Computed values

1. initially bare monoclinic HfO2(-111), then modified (O replaced by S: 6.9 per nm²), recoil ejection of HfS from the surface, kick along the outward normal to the group HfS as a whole with ligands that it shared with its neighbours, which has 4 Hf-S and 1 S-Hf bonds to the surface and whose Hf lies 1.21 Å below the highest atom, 1.31 nm² cell at 0 K, one trajectory after a recoil of 16.34 eV, the departing fragment being the kicked atoms with any ligands that hung on them, less any that have broken away: r2SCAN molecular dynamics magnetic moment within the departing fragment's atomic spheres at 14.63 fs 0.00 μB, magnetic moment within the departing fragment's atomic spheres at 29.33 fs 0.00 μB, magnetic moment within the departing fragment's atomic spheres at 44.66 fs 0.00 μB, magnetic moment within the departing fragment's atomic spheres at 58.15 fs 0.00 μB, magnetic moment within the departing fragment's atomic spheres at 75.43 fs 0.00 μB, magnetic moment within the departing fragment's atomic spheres at 96.43 fs 0.00 μB